The reaction Si-N + H2 → Si-H + H-N of one molecule with one Si-N bond in Si2N2O (amorphous) (one representative scissile bond of 1.69 Å making angles of 90° and 156° at N, first shells: 1 O and 3 N around the attacked Si, 3 Si around the leaving N) was studied in rev-vdW-DF2 on r2SCAN+rVV10 geometries (remark: barely checked against measurements; a learned potential made the glass; probably about 0.2 eV too low, to judge by coupled cluster on molecules; the attacked bond doesn't fully break), where its transition-state energy relative to the gas-phase molecule and pristine glass equals 2.72 eV and its reaction barrier measured from the molecule's most stable state beside the bond equals 2.38 eV.
Within B3LYP-D4/C-PCM with no outer waters, the [Sn(C2H3N3)(H2O)3]2+ cation in aqueous media (distorted seesaw, singlet, ligand bound by 1 ring N, protonated at ring N; ligand, in any protonation state: 1,2,4-triazole) is found to have a d(Sn–N_ring) of 2.292 angstrom, a d_min(Sn–OH2) of 2.310 angstrom and a length of the longest tin–water bond of 2.464 angstrom.
the intermediate in the aqueous oxidation of the Si-Si bond of Si(OH)3-SiH3 (a cluster model of silicon) by HO2⁻ (4 further explicit waters, etchant at 1 mol/L, multistep oxidation; at this point: adduct) was studied in ωB97M-V/SMD//B3LYP-D4, where its Wiberg bond order (WBO) of the silicon–silicon bond to the leaving group equals 0.82, its IAO-derived charge of the silicon center equals 1.53 e and its charge of the departing Si atom in the intrinsic atomic orbital basis equals 0.25 e.
SiMe3(NMe2) adsorbed on Si(100)-(2×1), with one F on each dimer atom (undissociated, 0.85 molecules/nm²) was studied in r2SCAN+rVV10 (remark: not checked against measurements), where its ΔE_ads (negative means binding) equals -0.62 eV.
Within r2SCAN+rVV10//rev-vdW-DF2, the elementary step Al(C2H5)3F* + TiF3* → Al(C2H5)2F* + Ti(C2H5)F3* on the Al-terminated (110) surface of γ-TiAl (remark: this method puts whole depositions too far uphill; the energy of spin polarization is rev-vdW-DF2's; the slab's lower magnetic state isn't used) is found to have a reaction energy with each species adsorbed separately of -1.27 eV.
dicobalt hexacarbonyl tert-butylacetylene adsorbed on Ru(0001), with a quarter layer of O in hcp hollows (2×2) (coverage 0.57 per nm², reacted: split into Co2C12H9O6 (on O and Ru) and H (on Ru), 1 C-H bond opened) was studied in r2SCAN+rVV10 (remark: not checked against measurements; other products may be lower), where its reaction energy for chemisorption from the gas, with reaction at the surface (negative = exothermic) equals -4.83 eV.
The reaction H2O(g) → OH* + H* (dissociative adsorption) at the two atoms of one dimer (bare Ge and bare Ge) on otherwise H-terminated Si(001)-(2×1) (lateral cell area of 2.36 nm²) was studied in r2SCAN+rVV10, where its d(O–Ge) at the TS (bond formed) equals 1.95 angstrom, its d(H–Ge) at the TS (bond formed) equals 1.80 angstrom, its transition-state interatomic distance of the O–H bond broken in the reaction equals 1.36 angstrom and its lower bound on the imaginary frequency of the transition state equals 1256 1/cm.
aqueous-phase [Mg(OH)2(H2O)4] (singlet state, distorted octahedral geometry) was studied in ωB97M-V/SMD//B3LYP-D4 with no outer waters, where its net atomic charge of magnesium from intrinsic atomic orbitals equals 1.65 e, its mean net charge per inner-sphere water molecule in the intrinsic atomic orbital basis equals 0.01 e, its mean IAO partial charge on the OH ligands equals -0.84 e and its most positive H atomic charge (IAO) equals 0.428 e.
The reaction O-H* + Ru(chd)(CO)3 → O-Ru(CO)3(chd·H)* (Ru(chd)(CO)3 = tricarbonyl(1,3-cyclohexadiene)ruthenium) at a full inhibitor layer of trimethoxy(propyl)silane (bound by Si(nPr)(OMe)3 + H* → SiC5H13O2* + CH4O; 2.8 per nm²) on amorphous SiO2 with 4.1 OH per nm² (1.45 nm² cell, gas at 10 Pa) was studied in transition-state theory on rev-vdW-DF2//r2SCAN+rVV10 (remark: not checked against measurements; from a constrained structure, not a true saddle; one patch of a glass that a learned potential made; the final products' energy is unknown; the slab has a lower form; with estimated vibrations), where its log10 of net reaction events per site per second at 150 °C, disregarding competing reactions equals -67.6, its log10 of net reaction events per site per second at 250 °C, disregarding competing reactions equals -55.1 and its log10 of net reaction events per site per second at 350 °C, disregarding competing reactions equals -46.5.
An In atom (bonded to 6 O; 2.42 Å from the defect) at interstitial H (charge -1; as a hydroxyl; nearest metals Zn at 2.3 Å, In at 2.4 Å, Zn at 2.4 Å, Zn at 2.5 Å and Zn at 2.8 Å) in a-InGaZnO4 was studied in r2SCAN (remark: not checked against measurements; a learned potential made the glass; it may ionize in a larger cell; metals trap two of the electrons, and in HSE06 such forms are almost never as stable as charge +1; includes a lasting rearrangement of the glass; without the cell's charged background, about 0.2 eV higher per unit of positive charge; with the core hole its sign may differ), where its In 1s XPS binding energy shift (initial-state approximation) referenced to the mean of all In sites in the defect-free film equals -0.22 eV and its initial-state In 1s core-level binding energy shift relative to the same atom in the defect-free structure equals 0.34 eV.
the gas-phase dissociative electron attachment e⁻ + Ni(EtCp)F → Ni(EtCp)⁻ + F was studied in ωB97M-V//ωB97X-D3(BJ) (remark: not checked against measurements; a ground state's spin is unsure), where its thermochemical onset at 0 K equals 4.60 eV.
regular indium-oxygen bond near the interface of amorphous Al2O3 on amorphous InGaZnO4 (3.3 Å into the amorphous InGaZnO4 from interface 2, total charge 0, reaction: In-O + HF → In-F + H-O) was studied in HISS (remark: one path at one site in one model; the start was held apart, and is no minimum; the start is hardly a minimum; a higher saddle may be missing; more than one step, with one saddle converged; the path dips below its start; no saddle lies above both ends; not checked against measurements), where its ΔE‡ (forward) equals 0.00 eV.
Within optB88-vdW//rev-vdW-DF2, the reaction TaCp(CO)4(g) + 2 SiH4(g) → TaSi2(s) + 5/3 CH3CHCH2(g) + 4 CO(g) + 3/2 H2(g) (remark: this method missed its lab check, putting depositions too far uphill) is found to have an E_elec(products) − E_elec(reactants) of 1.31 eV, a ΔrG at 200 °C, pi = 1 bar for every gas of -1.48 eV, a ΔrG at 300 °C, pi = 1 bar for every gas of -2.08 eV and a ΔrG at 400 °C, pi = 1 bar for every gas of -2.67 eV.
amorphous ZrSi2 (a-ZrSi2) (rapidly cooled from the liquid state) was studied in LDA on PBEsol geometries (remark: a learned potential made the glass), where its D(EF) equals 0.45 states/(eV atom) and its energy above the Cmcm crystal equals 0.310 eV/atom.
Within RPBE+D4, interstitial C at the coincidence interface of NiAl(110) with two sheets of graphene (one solute atom in 1.04 nm², cells matched 9:20 at the surfaces, in-plane twist 30°, graphene strains 0.8% and -1.2%) (remark: the same calculation in r2SCAN missed its lab check; an idealized interface, with no sites tried inside the graphene) is found to have a change in work of separation per solute atom (Rice-Wang model, solute left on the graphene surface, negative for embrittlement) of 5.22 eV.
Within ωB97M-V/C-PCM//B3LYP-D4, silicon–carbon bond scission by the HF2⁻ ion in water for SiC or SiCO modeled as the cluster SiF3-CH(SiH3)2 (3 added explicit waters, c(etchant) = 1 mol/L, along the associative path) (remark: this method missed its lab check) is found to have a free energy of activation ΔG_act (25 °C, max. rise from reactants or any prior minimum) of 108.1 kJ mol⁻¹ and a log10 of the reaction rate per bond in 1/s from the Eyring equation at 25 °C with 1 M etchant of -6.2.
Cl-doped Rh Σ5 (210)[001] symmetric tilt grain boundary (fcc) (one segregated atom for every 0.81 nm² of boundary) was studied in PBEsol (remark: only its sign in r2SCAN was checked against measurements), where its Δ(2γ_int) per solute atom in the Rice-Wang model, solute at its most stable site on either fracture surface (negative = embrittling) equals -3.70 eV.
the gas-phase dissociative electron attachment e⁻ + PdMe → Pd⁻ + CH3 was studied in CCSD(T)//ωB97X-D3(BJ) (remark: not checked against measurements), where its thermochemical onset at 0 K equals 1.36 eV.
Within a mean-field microkinetic model on rev-vdW-DF2 (worse than guessing on published processes), thermal ALD of MoSi2 on the Si-terminated (112) face of MoSi2 in its tetragonal structure (MoF6 pulse then Si2H6 pulse) (doses: 10 Pa for 2 s then 100 Pa for 10 s, with 5 s purges) (remark: this model missed its lab check; some by-products' volatility is assumed; saturation is unsure, as dense layers rebuild the surface; self-limited growth, off the film's composition) is found to have a net GPC (Mo, 200 °C) of 1.7 atoms/nm² and a net GPC (Si, 200 °C) of 1.1 atoms/nm².
the gas-phase reaction SiCl3(CH2CH2CH3) + Si(OOH)(OSiH3)3 → Si(OSiH3)3(OOSiCl2(CH2CH2CH3)) + HCl (second reactant: a molecular model of a hydroperoxide; surface modeled: silica) was studied in ωB97X-D3(BJ), where its first reactant's reacting Si–Cl bond length equals 2.04 angstrom, its first-reactant Mayer bond order for the Si–Cl bond that undergoes reaction equals 1.20, its Si Hirshfeld charge (first reactant) equals 0.36 e, its reacting H-O bond distance in reactant 2 equals 0.97 angstrom and its Mayer bond order of the reacting H-O bond in the second reactant equals 0.96.
Within HISS, near-interface V_N, Si3N4 on the polar faces of GaN (1.4 Å into the GaN from interface 1, the Ga face, (0001), of GaN against Si3N4, total charge +1, reaction: the N vacancy + H2 → 2 H on its cations) (remark: one path at one site in one model; the start is hardly a minimum; not checked against measurements) is found to have a ΔE‡ (forward) of 0.02 eV and an energy of reaction (final minus initial state) of -2.18 eV.
The reaction Sc* + F* + CH4(g) → Sc(CH3)* + HF(g) at a top Sc atom (originally bonded to 5 F) on five-coordinate site of ScF3(100) (A = 1.62 nm² per surface cell) was studied in rev-vdW-DF2//r2SCAN+rVV10 (remark: not checked against measurements; a state may be metastable), where its reaction energy of the ligand's uptake equals 2.94 eV.
Cl/m-HfO2(-111) (bare surface) (coverage of 0.76 nm⁻²) was studied in ωB97M-V//r2SCAN+rVV10 (remark: not checked against measurements), where its ΔE_ads (negative means binding) equals -1.51 eV and its adsorption energy using one-half the total energy of free Cl2 as the zero equals -0.26 eV.
Random substitution of aluminum by palladium in PdAl (space group P2_13) (defect-to-lattice-site ratio 6.2:100, corresponding to 12% of the aluminum positions) was studied in PBEsol, where its shortest Al–Al distance equals 2.85 angstrom, its closest Al···Pd contact equals 2.45 angstrom and its shortest Pd–Pd distance equals 2.62 angstrom.
Within optB88-vdW//rev-vdW-DF2, CH3NH adsorbed on the Hf/N-terminated HfN(100) surface (remark: the same calculation in rev-vdW-DF2 missed its lab check; the program warned about an electronic state) is found to have a ΔE_form with CH4, NH3 and H2 gases as the energy reference of -0.30 eV.
antipolar o-ZrO2 (Pbca) with Ce substituted at 25% of the cation sites (fully relaxed, single Zr24Ce8O64 SQS) was studied in r2SCAN+rVV10, where its V/N_cation equals 35.61 Å3.
Within PBEsol (partly with r2SCAN force constants) + T-matrix and Boltzmann transport, Ni on Al's site in wurtzite AlN (space group P63mc) (neutral, 3 unpaired electrons, 1e20 defects/cm³, averaged over directions) (remark: the same calculation in r2SCAN missed its lab check; leaves out scattering by the defect's spin or reorientation) is found to have a κ_lat at 300 K with the defects modeled as pure mass disorder of 201 W/m-K and a lattice thermal conductivity at 300 K with defect scattering from force-constant changes only of 239 W/m-K.
The removal of one surface atom as AlCl3(g) on initially bare α-Al2O3(0001) with 7.3 × 10¹⁴ O atoms/cm² each replaced by 2 Cl (A = 1.37 nm² per surface cell) was studied in RPBE//r2SCAN+rVV10 (remark: not checked against measurements; a rebuilt layer, which a real surface needn't reach; an upper bound), where its removal energy of the most easily removed site found, with surface species providing any ligands equals 0.11 eV.
Within ωB97M-V//PBE0-D3(BJ), the gas-phase reaction Ga(acac)3 → Ga(acac)2 + acac (acac: acetylacetonato) (remark: not checked against measurements; the program warned about an electronic state) is found to have a BDE at 298 K of 431.5 kJ mol⁻¹, a reaction Gibbs free energy at 298 K and 1 bar of 369 kJ mol⁻¹, a reaction Gibbs free energy at 500 K and 1 bar of 324 kJ mol⁻¹ and a reaction Gibbs free energy at 700 K and 1 bar of 279 kJ mol⁻¹.
the rutile modification of TiO2 ((111) film at -3% biaxial strain, space group Cm, the ideal rutile cell's axes a ≤ b) was studied in LDA (remark: the same calculation in r2SCAN+rVV10 missed its lab check; functionals disagree on how polar it is; the cell is polar, so this may be a frozen ferroelectric's response; r2SCAN+rVV10 missed a lab check of how strain shifts anatase's soft mode; undoped rutile TiO2 comes out much too soft), where its soft-mode wavenumber along a equals 42 1/cm, its soft-mode frequency (E ∥ b) equals 42 1/cm, its frequency of the c-polarised soft phonon equals 42 1/cm, its fraction of the a-axis ionic permittivity due to the soft mode equals 0.80, its fraction of the b-axis ionic permittivity due to the soft mode equals 0.80 and its ratio of the soft-mode dielectric strength to the ionic permittivity along c equals 0.75.
The reaction aniline → NHPh* + H* (by N-H scission) on hydroxylated (0001) surface of wurtzite ZnO with 5.6 bridging OH groups per nm² (slab cell with a surface area of 1.08 nm²) was studied in r2SCAN+rVV10 (remark: the polar slab has an unscreened field), where its dTS(H–O) of the bond formed in the reaction equals 1.20 angstrom, its dTS(N–Zn) of the bond formed in the reaction equals 2.09 angstrom, its N–H separation at the saddle point for the bond that breaks equals 1.30 angstrom and its lower bound on the imaginary frequency of the transition state equals 619 1/cm.
Within scalar-relativistic ωB97M-V, a free pair of neutral rhodium and rhenium atoms (spin-polarized (unrestricted), lowest state found) (remark: unlike r2SCAN's) is found to have a net number of unpaired spins at a separation of 1.8 Å of 2.